{"formula": "Sc3NiC4(100) surface", "sg": "Immm, No. 71", "case": "8.5-Å-thick slab", "xc": "PBEsol", "E_surf [J m⁻²]": 2.35}
{"formula": "NaHS (sodium hydrogen sulfide)", "sg": "R3m, No. 160", "case": "(11-20) slab, 11.1-Å-thick slab", "xc": "r²SCAN", "E_surf [J m⁻²]": 0.30}
{"formula": "TaMo", "sg": "C2/m", "case": "(100) surface, 4.0 Å film", "xc": "MS0", "remark": "doubtful: it includes the strain energy of another functional's geometry", "E_surf [J m⁻²]": 3.10}
{"formula": "Ti3WAl2C2(11-20) surface", "sg": "P3m1, No. 156", "case": "7.5-Å-thick slab", "xc": "r²SCAN+SOC", "remark": "doubtful: it includes the strain energy of another functional's geometry", "E_surf [J m⁻²]": 2.67}
{"formula": "RbTlS", "sg": "P3m1", "case": "(11-20) surface, 8.6 Å film", "xc": "PBEsol", "E_surf [J m⁻²]": 0.23}
{"formula": "MnGe (manganese monogermanide)", "sg": "P6/mmm, No. 191", "case": "(10-10) slab, 11.6-Å-thick slab", "xc": "MACE-MPA-0 (machine-learned potential)", "E_surf [J m⁻²]": 1.18}
{"formula": "Pd4AuIn(100) surface", "sg": "C2/m, No. 12", "case": "12.6-Å-thick slab", "xc": "r²SCAN", "E_surf [J m⁻²]": 1.56}
{"formula": "BaAuZnIn", "sg": "R3m", "case": "(11-20) surface, 6.8 Å film", "xc": "PET-MAD-S 1.6 (machine-learned potential)", "E_surf [J m⁻²]": 0.72}
{"formula": "NiCuAl2(110) surface", "sg": "Fm-3m, No. 225", "case": "4.1-Å-thick slab", "xc": "LDA", "remark": "doubtful: it includes the strain energy of another functional's geometry", "E_surf [J m⁻²]": 1.59}
{"formula": "ScNbGe(001) surface", "sg": "P4/nmm, No. 129", "case": "14.8-Å-thick slab", "xc": "PBEsol", "E_surf [J m⁻²]": 1.17}
{"formula": "Zr2TiAu(110) surface", "sg": "P4/mmm, No. 123", "case": "8.8-Å-thick slab", "xc": "BEEF-vdW", "remark": "doubtful: it includes the strain energy of another functional's geometry", "E_surf [J m⁻²]": 1.64}
{"formula": "FeIr3Zn2", "sg": "Cmmm", "case": "(010) surface, 12.7 Å film", "xc": "PBEsol", "E_surf [J m⁻²]": 2.41}
{"formula": "TaMn2Ge(110) surface", "sg": "Fm-3m, No. 225", "case": "10.4-Å-thick slab", "xc": "HSE06", "remark": "doubtful: it includes the strain energy of another functional's geometry", "E_surf [J m⁻²]": 1.33}
{"formula": "YCo2In", "sg": "Pmma", "case": "(001) surface, 7.1 Å film", "xc": "r²SCAN", "remark": "doubtful", "E_surf [J m⁻²]": 0.85}
{"formula": "MgSc4PdCu2(11-20) surface", "sg": "R-3m, No. 166", "case": "7.0-Å-thick slab", "xc": "PBEsol", "E_surf [J m⁻²]": 1.30}
{"formula": "Sn5BiSe6(010) surface", "sg": "C2/m, No. 12", "case": "12.4-Å-thick slab", "xc": "PET-OMat-S (machine-learned potential)", "E_surf [J m⁻²]": 0.18}